Formula, Space group, Functional, Result
RbGaH2AsO4F3, C2/c, r²SCAN, nearest neighbours (H–O) 0.99 Å; nearest neighbours (H–F) 1.61 Å; nearest neighbours (As–O) 1.67 Å; nearest neighbours (Ga–F) 1.88 Å; nearest neighbours (Rb–O) 2.85 Å
Ba₂La₂Bi₂P, I4/mmm, r2SCAN+rVV10, states at the Fermi level per eV per atom of its element (Ba 5d) 0.88; states at the Fermi level per eV per atom of its element (La 5d) 1.01; states at the Fermi level per eV per atom of its element (La 4f) 0.13; states at the Fermi level per eV per atom of its element (Bi 6s) 0.007; states at the Fermi level per eV per atom of its element (Bi 6p) 0.058; states at the Fermi level per eV per atom of its element (P 3p) 0.069
SrPd₂Zn₅, Immm, r²SCAN, resistivity times mean free path along worst axis 14.8 ×10⁻¹⁶ Ω m²
LiMg₂ReN₄, Pmn2₁, r²SCAN, hole mass (along c) 2.0 m_e; hole mass (along a) 3.6 m_e; hole mass (along b) 4.8 m_e
LaWGe₃, P6₃/mmc, r²SCAN, plasma frequency 3.00 eV; rms Fermi velocity 5.17 ×10⁵ m/s; resistivity times mean free path 29.0 ×10⁻¹⁶ Ω m²; lowest plasma frequency 2.00 eV; highest plasma frequency 4.35 eV; resistivity times mean free path along best axis 14.0 ×10⁻¹⁶ Ω m²
Fe₁₄GaGe, Cmmm, r²SCAN, "electrons per atom (filled shells, Fe 3d) 6.8; band centre from the Fermi level (filled shells, Fe 3d) -2.49 eV; electrons per atom (filled shells, Ga 4s) 1.3; band centre from the Fermi level (filled shells, Ga 4s) -7.66 eV; electrons per atom (filled shells, Ga 4p) 2.8; band centre from the Fermi level (filled shells, Ga 4p) -4.08 eV"
KSbO3, Pn-3, r²SCAN, nearest neighbours (Sb–O) 1.97 Å; nearest neighbours (K–O) 2.63 Å
Sc2Mn2Sn2C, C2/m, r²SCAN, calculated band gap 0.00 eV
CaYCo4P4, P4/mmm, r²SCAN, shear modulus 102 GPa; Young's modulus 242 GPa; Poisson ratio 0.19; density 5.86 g/cm³; hydrostatic bulk modulus 128 GPa; universal anisotropy index 0.27
CmMnPO, P4/nmm, r²SCAN, field gradient Vzz (O) 0.62 ×10²¹ V/m²; field gradient's asymmetry (O) 0.13; quadrupole coupling size (O) 0.385 MHz; highest NQR line (O) 0.115 MHz
PtSiSb, Pbca, r²SCAN, elastic constant (C11) 310 GPa; elastic constant (C12) 76.2 GPa; elastic constant (C13) 52.9 GPa; elastic constant (C22) 278 GPa; elastic constant (C23) 73.4 GPa; elastic constant (C33) 233 GPa
Sc6GaSn2, P-62m, r²SCAN, field gradient Vzz (Ga) -6.26 ×10²¹ V/m²; field gradient's asymmetry (Ga) 0.00; quadrupole coupling size (Ga) 25.9 MHz; highest NQR line (Ga) 12.9 MHz; field gradient Vzz (Sn) 6.85 ×10²¹ V/m²; field gradient's asymmetry (Sn) 0.00